Formula & Symmetry & Case & Theory & Average Si–Ge bond length (3 bonds of the defect Si, 64-site supercell, single k-point) [Å] \\
\hline
diamond-cubic Ge & Fd-3m & Si on Ge's site next to Sn on Ge's site, at the measured lattice, charge 0, C3v symmetry & HSE06 & 2.391 \\